First-principles data

Formula; Space group; System; experimental value; Functional; Remark; Result
PtNi3; P2/m; at 12 GPa; -; revTPSS; -; "average DOS within approximately ±0.2 eV of the Fermi level 1.229 states/eV per atom; average Fermi velocity 3.025 10⁵ m/s; spin polarisation in the vicinity of the Fermi level -50.53 %; maximum local spin moment 0.677 Bohr magnetons"
SbTe4; P4/mcc; -; -; DFT-PBE; doubtful; average DOS within approximately ±0.2 eV of the Fermi level 0.344 states/eV per atom
Pt; -; -; shear modulus = 61 GPa (fcc, commercial purity), Young's modulus = 168 GPa (293 K), C11 = 346.7 GPa (cubic, single crystal), C12 = 251 GPa (cubic, single crystal, 298 K); rSCAN; -; "average DOS within approximately ±0.2 eV of the Fermi level 1.780 states/eV per atom; average Fermi velocity 4.258 10⁵ m/s; Voigt–Reuss–Hill shear modulus 51.61 GPa; modulus of elasticity (Hill average) 145.6 GPa; C11 329.2 GPa; C12 243.3 GPa"
Ru; Fm-3m; -; Ru (P63/mmc): shear modulus = 170 GPa (296 K), Young's modulus = 430 GPa; DFT (r2SCAN); -; "average DOS within approximately ±0.2 eV of the Fermi level 1.037 states/eV per atom; average Fermi velocity 7.123 10⁵ m/s; Voigt–Reuss–Hill shear modulus 205.0 GPa; modulus of elasticity (Hill average) 510.2 GPa; C11 513.1 GPa; C12 242.3 GPa"
NbHfN2; P-6m2; -; -; RPBE; -; "average DOS within approximately ±0.2 eV of the Fermi level 0.343 states/eV per atom; average Fermi velocity 4.623 10⁵ m/s"
TaSnSe2S2; -; sheet; -; DFT-PBEsol; -; average DOS within approximately ±0.2 eV of the Fermi level 0.369 states/eV per atom
MoZrC2; P4/mmm; biaxially strained by -1.5% in the (001) plane; -; DFT-PBEsol; -; "average DOS within approximately ±0.2 eV of the Fermi level 0.409 states/eV per atom; average Fermi velocity 6.383 10⁵ m/s; average in-plane stress (tensile positive) -11.44 GPa"
MoTaN2; P-3m1; -; -; DFT-PBEsol; -; "average DOS within approximately ±0.2 eV of the Fermi level 0.398 states/eV per atom; average Fermi velocity 6.090 10⁵ m/s"